hydrogenated amorphous carbon (a-C:H) with 36% H (modelled as C96H54), reaction C=C + HF → C(F)-CH of one molecule with one C=C bond, at one 1.34 Å bond picked for a low transition state, with the attacked C bonded to 3 C, and the double bond's other C to 1 H and 2 C at angles of 116° and 128° to the bond, before the molecule comes by r²SCAN+rVV10 (remark: the glass is a bond-switching model) -> q_Bader(attacked C) -0.13 e, Bader charge of the double bond's other C 0.02 e